Calculated properties

Formula & Space group & System & Theory & Remark & Result \\
\hline
clean Ni(111) & - & ordered monolayer of the phosphonic acid C12H27O3P (R-PO(OH)2 → RPO3* + H2, R = dodecyl), 4.81 molecules per nm², 1 per cell & rev-vdW-DF2 & this kind of calculation missed its lab check & adlayer thickness from the outermost atom of the uncoated surface to that of the adsorbates, disregarding hydrogen 15.2 Å \\
loss of one H atom from adsorbed NHN to the Rh(100) surface, leaving N2* and H* & - & - & rev-vdW-DF2 & - & N–H distance in the transition state, breaking bond 1.43 Å; transition-state imaginary-mode wavenumber with immobile slab atoms, sign dropped 1122 1/cm; q_Bader(ads) at the TS -0.61 e; ΔE_ZPE‡ for the forward reaction -0.17 eV \\
niobium nitride (NbN) & P-6m2, #187 & Sb_Nb defect & RPBE on r2SCAN geometries & not checked against measurements & solution energy of Sb relative to bulk Sb and bulk Nb 5.29 eV \\
cod adlayer on Ir(100) & - & 1.19 nm² cell, cod: 1,5-cyclooctadiene & RPBE//rev-vdW-DF2 & not checked against measurements & adsorption energy per adsorbate averaged over the adlayer, 0.8 per square nanometre, negative if bound -0.82 eV; adsorption energy per adsorbate averaged over the adlayer, 1.7 per square nanometre, negative if bound -0.70 eV; adsorption energy per adsorbate averaged over the adlayer, 3.4 per square nanometre, negative if bound -0.15 eV \\
rhombohedral Bi2Se3 & R-3m, #166 & Cu_i defect & DD-RSH-CAM & - & Cu–Se nearest-neighbour bond length for charge +1 2.41 Å \\
Fe single atom on defective free-standing 1H-MoSe2 monolayer with a four-atom vacancy (1 Mo + 3 neighbouring Se) cut from the upper side & - & where it lands from below & r2SCAN+rVV10 & this method missed its lab check & z coordinate relative to the sheet's mid-plane -0.16 Å \\
clean Si(001)-2×1 & - & band of the antisymmetric deformation of GeH3 bonded to Si (2 modes per cell) at the reacting site after the step GeH4(g) → GeH3* + H* (at the two atoms of one dimer (bare Si and bare Si)), 2.4 nm² cell & PBEsol & not checked against measurements; the product may have lower forms & integrated IR absorption intensity per cell, polarised along the surface normal 1.8 km/mol \\
gaseous CoCp(C2Me2)(CO) & - & name: (2-butyne)(carbonyl)(cyclopentadienyl)cobalt & binary-encounter-Bethe (BEB) theory on Hartree-Fock orbitals with an ωB97M-V threshold & not checked against measurements; its ionization threshold is unsure & electron collisional ionisation rate coefficient in a Maxwellian plasma with kT_e = 2 eV 1.1e-15 m³/s; electron collisional ionisation rate coefficient in a Maxwellian plasma with kT_e = 3 eV 6.3e-15 m³/s; electron collisional ionisation rate coefficient in a Maxwellian plasma with kT_e = 5 eV 3.4e-14 m³/s; electron collisional ionisation rate coefficient in a Maxwellian plasma with kT_e = 10 eV 1.7e-13 m³/s \\
missing aluminum atom near the interface of Al0.5Ga0.5N coherently grown on GaN(0001) & - & 4.1 Å into the Al0.5Ga0.5N from interface 1, the Ga face, (0001), of GaN against Al0.5Ga0.5N, at a site bonded to 4 N & HSE06 & one site in one model; this method missed its lab check & isotropic hyperfine coupling constant A_iso of the 14N nucleus with the most spin density, charge state -2 34.5 MHz \\
the reaction Ru(acac)2(CO)2* → Ru(CH3C(O)CHC(CH2)O)(acac)(CO)2* + H* on Ru(10-11) & - & acac: acetylacetonate & rev-vdW-DF2 & close to its periodic image, so may depend on the cell's size & C–H distance in the transition state, breaking bond 1.45 Å; transition-state imaginary-mode wavenumber with immobile slab atoms, sign dropped 798 1/cm; q_Bader(ads) at the TS -1.72 e; ΔE_ZPE‡ for the forward reaction -0.08 eV \\
short-circuited metal-insulator-metal stack (metal: Mo(111), insulator: wurtzite Al0.86B0.14N(0001)) & - & 8 cation planes thick, ordered alloy with zigzag chains of the rarer cation, bcc Mo strained to fit the film, abrupt single-domain model & r2SCAN+rVV10 & not checked against measurements & through-thickness electric field in the film (positive along P, negative against it) -4.8 MV/cm \\
layered hexagonal (held flat) AlN with Fe on 16.7% of the cation sites & - & stress-free, one quasi-random Al40Fe8N48 cell & HSE06 on r2SCAN+rVV10 geometries & not checked against measurements; an electronic state is unsure & ΔE relative to wurtzite 203.5 meV per formula unit \\